Relaxed structures from a DFT study of TaI2 adsorbed on Al-terminated Al3Ta(110) precovered with 17.2 Al per nm²

They can include metastable forms and reference structures, such as a clean host or a free molecule. Learned potentials proposed many of the starting structures, and made any amorphous part.

A slab (Al90I2Ta19), relaxed in rev-vdW-DF2 with the first 48 atoms held:
111
Lattice="10.8783 0 0 -2.7196 12.8247 0 0 0 27.5" pbc="T T F"
Al 1.36 2.138 6
Al 4.079 2.138 6
Al 6.799 2.138 6
Al 9.518 2.138 6
Al -1.36 6.412 6
Al 1.36 6.412 6
Al 4.079 6.412 6
Al 6.799 6.412 6
Al -1.36 10.687 6
Al 1.36 10.687 6
Al 4.079 10.687 6
Al 6.799 10.687 6
Al 0 0 7.36
Ta 2.72 0 7.36
Al 5.439 0 7.36
Ta 8.159 0 7.36
Ta 0 4.275 7.36
Al 2.72 4.275 7.36
Ta 5.439 4.275 7.36
Al 8.159 4.275 7.36
Al 0 8.55 7.36
Ta 2.72 8.55 7.36
Al 5.439 8.55 7.36
Ta 8.159 8.55 7.36
Al 1.36 2.138 8.72
Al 4.079 2.138 8.72
Al 6.799 2.138 8.72
Al 9.518 2.138 8.72
Al -1.36 6.412 8.72
Al 1.36 6.412 8.72
Al 4.079 6.412 8.72
Al 6.799 6.412 8.72
Al -1.36 10.687 8.72
Al 1.36 10.687 8.72
Al 4.079 10.687 8.72
Al 6.799 10.687 8.72
Ta 0 0 10.079
Al 2.72 0 10.079
Ta 5.439 0 10.079
Al 8.159 0 10.079
Al 0 4.275 10.079
Ta 2.72 4.275 10.079
Al 5.439 4.275 10.079
Ta 8.159 4.275 10.079
Ta 0 8.55 10.079
Al 2.72 8.55 10.079
Ta 5.439 8.55 10.079
Al 8.159 8.55 10.079
Al 1.358 2.133 11.438
Al 4.085 2.136 11.425
Al 6.81 2.14 11.448
Al 9.527 2.137 11.436
Al 1.355 6.417 11.439
Al 4.077 6.413 11.434
Al 6.795 6.409 11.438
Al 9.51 6.41 11.437
Al -1.362 10.696 11.444
Al 1.365 10.688 11.427
Al 4.085 10.683 11.449
Al 6.812 10.688 11.416
Ta -0.013 4.288 12.745
Ta 5.44 4.269 12.739
Ta 2.714 8.553 12.747
Ta 2.727 0.002 12.81
Ta 8.146 8.538 12.751
Ta 5.489 12.816 12.784
Al 5.476 0.003 12.863
Al 2.708 4.33 12.902
Al 8.153 4.269 12.916
Al -0.013 8.512 12.906
Al 5.428 8.537 12.893
Al 0.027 0.017 12.969
Al 4.033 2.265 14.114
Al 1.324 10.6 14.123
Al 6.795 10.62 14.085
Al 6.771 2.133 14.206
Al 1.346 2.241 14.162
Al 9.513 2.201 14.151
Al 1.353 6.435 14.194
Al 4.069 6.411 14.172
Al 6.784 6.389 14.173
Al 9.5 6.396 14.18
Al -1.38 10.61 14.171
Al 4.064 10.689 14.188
Al 8.358 0.01 15.481
Al 4.707 0.07 15.479
Al 2.056 0.023 15.602
Al -0.076 4.312 15.587
Al 5.365 4.296 15.593
Al 8.138 8.456 15.599
Al 2.696 8.631 15.628
Al 5.4 8.487 15.703
Al 8.037 4.26 15.837
Al 2.666 4.412 15.807
Al -0.034 8.476 15.81
Al 6.802 10.605 16.917
Al 3.703 11.323 16.909
Al 6.537 1.736 16.981
Al 9.399 2.232 17.02
Al 3.925 2.271 16.958
Al 1.294 2.35 16.986
Al 1.309 6.445 17.025
Al 6.745 6.378 17
Al 9.458 6.355 16.998
Al 4.047 6.503 16.999
Al -1.411 10.522 16.995
Al 1.193 10.66 16.966
Al -0.002 0.033 17.461
Ta 8.282 0.038 18.152
I 5.742 10.071 19.34
I 7.862 1.017 20.626

A slab (Al90I2Ta19), relaxed in rev-vdW-DF2 with the first 48 atoms held:
111
Lattice="10.8783 0 0 -2.7196 12.8247 0 0 0 27.5" pbc="T T F"
Al 1.36 2.138 6
Al 4.079 2.138 6
Al 6.799 2.138 6
Al 9.518 2.138 6
Al -1.36 6.412 6
Al 1.36 6.412 6
Al 4.079 6.412 6
Al 6.799 6.412 6
Al -1.36 10.687 6
Al 1.36 10.687 6
Al 4.079 10.687 6
Al 6.799 10.687 6
Al 0 0 7.36
Ta 2.72 0 7.36
Al 5.439 0 7.36
Ta 8.159 0 7.36
Ta 0 4.275 7.36
Al 2.72 4.275 7.36
Ta 5.439 4.275 7.36
Al 8.159 4.275 7.36
Al 0 8.55 7.36
Ta 2.72 8.55 7.36
Al 5.439 8.55 7.36
Ta 8.159 8.55 7.36
Al 1.36 2.138 8.72
Al 4.079 2.138 8.72
Al 6.799 2.138 8.72
Al 9.518 2.138 8.72
Al -1.36 6.412 8.72
Al 1.36 6.412 8.72
Al 4.079 6.412 8.72
Al 6.799 6.412 8.72
Al -1.36 10.687 8.72
Al 1.36 10.687 8.72
Al 4.079 10.687 8.72
Al 6.799 10.687 8.72
Ta 0 0 10.079
Al 2.72 0 10.079
Ta 5.439 0 10.079
Al 8.159 0 10.079
Al 0 4.275 10.079
Ta 2.72 4.275 10.079
Al 5.439 4.275 10.079
Ta 8.159 4.275 10.079
Ta 0 8.55 10.079
Al 2.72 8.55 10.079
Ta 5.439 8.55 10.079
Al 8.159 8.55 10.079
Al 1.363 2.135 11.427
Al 4.076 2.136 11.441
Al 6.803 2.135 11.441
Al 9.517 2.134 11.428
Al 1.361 6.415 11.427
Al 4.076 6.415 11.441
Al 6.803 6.414 11.441
Al 9.516 6.414 11.427
Al -1.36 10.687 11.442
Al 1.359 10.693 11.439
Al 4.079 10.687 11.438
Al 6.799 10.682 11.439
Ta 0.001 4.275 12.75
Ta 5.439 4.275 12.764
Ta 2.714 8.56 12.752
Ta 8.163 8.553 12.752
Ta -0.004 12.822 12.752
Ta 5.444 12.815 12.752
Al 5.439 0.008 12.939
Al 8.155 4.272 12.95
Al 5.439 8.542 12.939
Al -0.001 8.566 12.922
Al 8.159 12.809 12.921
Al 2.724 4.278 12.95
Al 1.367 2.111 14.126
Al 9.512 2.106 14.129
Al 1.366 6.444 14.129
Al 9.511 6.439 14.126
Al 4.068 2.146 14.177
Al 6.806 2.137 14.178
Al 4.073 6.413 14.178
Al 6.811 6.404 14.178
Al -1.36 10.687 14.187
Al 1.357 10.699 14.176
Al 4.079 10.688 14.173
Al 6.802 10.675 14.177
Al 0.001 4.275 15.424
Al 2.732 0.016 15.595
Al 8.151 0.005 15.581
Al 5.438 4.275 15.569
Al 2.728 8.545 15.581
Al 8.148 8.534 15.596
Al 0 8.612 15.856
Al 5.443 8.557 15.884
Al 2.717 12.819 15.881
Al 8.16 12.765 15.853
Al 1.371 2.185 16.9
Al 9.508 2.187 16.893
Al 1.374 6.362 16.893
Al 9.511 6.366 16.9
Al 4.12 2.12 16.966
Al 6.761 2.117 16.956
Al 4.12 6.433 16.955
Al 6.761 6.43 16.967
Al -1.359 10.689 17
Al 1.368 10.684 16.994
Al 4.081 10.689 17.006
Al 6.794 10.693 16.995
Al 2.796 4.274 17.768
Al 8.087 4.276 17.767
Ta 0.003 4.275 18.065
I 1.9 4.288 20.29
I 8.982 4.261 20.289

A slab (Al90I2Ta19), relaxed in rev-vdW-DF2 with the first 48 atoms held:
111
Lattice="10.8783 0 0 -2.7196 12.8247 0 0 0 27.5" pbc="T T F"
Al 1.36 2.138 6
Al 4.079 2.138 6
Al 6.799 2.138 6
Al 9.518 2.138 6
Al -1.36 6.412 6
Al 1.36 6.412 6
Al 4.079 6.412 6
Al 6.799 6.412 6
Al -1.36 10.687 6
Al 1.36 10.687 6
Al 4.079 10.687 6
Al 6.799 10.687 6
Al 0 0 7.36
Ta 2.72 0 7.36
Al 5.439 0 7.36
Ta 8.159 0 7.36
Ta 0 4.275 7.36
Al 2.72 4.275 7.36
Ta 5.439 4.275 7.36
Al 8.159 4.275 7.36
Al 0 8.55 7.36
Ta 2.72 8.55 7.36
Al 5.439 8.55 7.36
Ta 8.159 8.55 7.36
Al 1.36 2.138 8.72
Al 4.079 2.138 8.72
Al 6.799 2.138 8.72
Al 9.518 2.138 8.72
Al -1.36 6.412 8.72
Al 1.36 6.412 8.72
Al 4.079 6.412 8.72
Al 6.799 6.412 8.72
Al -1.36 10.687 8.72
Al 1.36 10.687 8.72
Al 4.079 10.687 8.72
Al 6.799 10.687 8.72
Ta 0 0 10.079
Al 2.72 0 10.079
Ta 5.439 0 10.079
Al 8.159 0 10.079
Al 0 4.275 10.079
Ta 2.72 4.275 10.079
Al 5.439 4.275 10.079
Ta 8.159 4.275 10.079
Ta 0 8.55 10.079
Al 2.72 8.55 10.079
Ta 5.439 8.55 10.079
Al 8.159 8.55 10.079
Al 1.36 2.132 11.439
Al 4.079 2.137 11.442
Al 6.798 2.143 11.439
Al 9.518 2.137 11.438
Al -1.356 6.41 11.441
Al 1.358 6.409 11.427
Al 4.082 6.41 11.427
Al 6.795 6.411 11.441
Al -1.356 10.689 11.441
Al 1.357 10.689 11.427
Al 4.081 10.691 11.427
Al 6.795 10.69 11.441
Ta 2.72 8.55 12.75
Ta 2.724 0.003 12.752
Ta 8.154 0.01 12.752
Ta 0.005 4.265 12.752
Ta 5.435 4.271 12.752
Ta 8.159 8.55 12.764
Al 5.438 0.016 12.921
Al 2.72 4.259 12.921
Al 8.159 4.283 12.939
Al -0.004 8.547 12.95
Al 8.158 12.817 12.939
Al 5.443 8.552 12.95
Al 1.353 6.381 14.129
Al 4.087 6.385 14.126
Al 1.352 10.714 14.126
Al 4.086 10.719 14.129
Al 1.363 2.125 14.177
Al 4.079 2.138 14.187
Al 6.796 2.15 14.176
Al 9.518 2.137 14.173
Al -1.353 6.411 14.178
Al 6.787 6.42 14.177
Al -1.348 10.678 14.177
Al 6.792 10.688 14.178
Al 2.72 8.549 15.424
Al -0.008 4.279 15.582
Al 5.451 4.29 15.596
Al 8.158 8.549 15.568
Al -0.012 12.809 15.596
Al 5.447 12.82 15.581
Al 0.003 0.005 15.884
Al 5.438 0.06 15.855
Al 2.72 4.214 15.855
Al 8.155 4.268 15.884
Al 1.348 6.462 16.893
Al 4.089 6.459 16.901
Al 1.35 10.64 16.9
Al 4.091 10.637 16.893
Al 1.353 2.142 16.995
Al 4.079 2.137 17
Al 6.805 2.132 16.995
Al 9.519 2.137 17.007
Al 6.838 6.394 16.965
Al 9.479 6.393 16.955
Al -1.399 10.703 16.966
Al 6.838 10.707 16.955
Al 5.514 8.548 17.767
Al -0.073 8.551 17.768
Ta 2.721 8.55 18.066
I 0.823 8.537 20.29
I 4.619 8.561 20.289

A slab (Al90I2Ta19), relaxed in rev-vdW-DF2 with the first 48 atoms held:
111
Lattice="10.8783 0 0 -2.7196 12.8247 0 0 0 27.5" pbc="T T F"
Al 1.36 2.138 6
Al 4.079 2.138 6
Al 6.799 2.138 6
Al 9.518 2.138 6
Al -1.36 6.412 6
Al 1.36 6.412 6
Al 4.079 6.412 6
Al 6.799 6.412 6
Al -1.36 10.687 6
Al 1.36 10.687 6
Al 4.079 10.687 6
Al 6.799 10.687 6
Al 0 0 7.36
Ta 2.72 0 7.36
Al 5.439 0 7.36
Ta 8.159 0 7.36
Ta 0 4.275 7.36
Al 2.72 4.275 7.36
Ta 5.439 4.275 7.36
Al 8.159 4.275 7.36
Al 0 8.55 7.36
Ta 2.72 8.55 7.36
Al 5.439 8.55 7.36
Ta 8.159 8.55 7.36
Al 1.36 2.138 8.72
Al 4.079 2.138 8.72
Al 6.799 2.138 8.72
Al 9.518 2.138 8.72
Al -1.36 6.412 8.72
Al 1.36 6.412 8.72
Al 4.079 6.412 8.72
Al 6.799 6.412 8.72
Al -1.36 10.687 8.72
Al 1.36 10.687 8.72
Al 4.079 10.687 8.72
Al 6.799 10.687 8.72
Ta 0 0 10.079
Al 2.72 0 10.079
Ta 5.439 0 10.079
Al 8.159 0 10.079
Al 0 4.275 10.079
Ta 2.72 4.275 10.079
Al 5.439 4.275 10.079
Ta 8.159 4.275 10.079
Ta 0 8.55 10.079
Al 2.72 8.55 10.079
Ta 5.439 8.55 10.079
Al 8.159 8.55 10.079
Al 1.362 2.137 11.44
Al 4.077 2.14 11.437
Al 6.798 2.138 11.438
Al 9.52 2.137 11.437
Al -1.359 6.412 11.436
Al 1.362 6.414 11.44
Al 4.078 6.41 11.435
Al 6.798 6.411 11.44
Al -1.361 10.685 11.444
Al 1.356 10.687 11.438
Al 4.078 10.692 11.438
Al 6.799 10.686 11.441
Ta 8.159 0.001 12.748
Ta 0.003 4.275 12.723
Ta 2.725 8.561 12.741
Ta 0.003 12.82 12.742
Ta 5.436 4.274 12.756
Ta 8.158 8.545 12.75
Al 8.168 4.275 12.91
Al 0.003 8.555 12.932
Al 5.437 8.556 12.922
Al -2.714 12.82 12.928
Al 2.715 12.82 12.917
Al 2.718 4.276 12.975
Al -1.364 6.437 14.149
Al 1.356 2.118 14.158
Al 4.063 2.124 14.153
Al 6.784 2.139 14.176
Al 9.515 2.115 14.152
Al 1.358 6.434 14.162
Al 4.066 6.427 14.15
Al 6.781 6.412 14.177
Al -1.355 10.688 14.183
Al 1.366 10.677 14.172
Al 4.089 10.696 14.174
Al 6.807 10.692 14.178
Al -0.141 4.276 15.421
Al 8.194 0.011 15.577
Al 5.274 4.275 15.593
Al 2.771 8.566 15.559
Al 8.19 8.563 15.592
Al 0.052 12.787 15.574
Al 7.975 4.282 15.796
Al 5.502 8.605 15.849
Al -2.698 12.81 15.84
Al 2.776 12.773 15.836
Al 0.008 8.568 15.857
Al 2.581 4.27 16.033
Al 4.157 2.044 16.95
Al 1.439 2.005 16.975
Al 6.814 2.102 16.981
Al 9.52 2.246 16.972
Al 9.525 6.314 16.977
Al 1.44 6.536 16.968
Al 4.159 6.494 16.956
Al 6.819 6.463 16.98
Al -1.339 10.687 16.992
Al 1.377 10.675 16.996
Al 4.106 10.682 17.015
Al 6.83 10.72 17.012
Ta 0.356 4.273 18.034
I 2.425 4.277 19.849
I 9.247 4.268 19.913
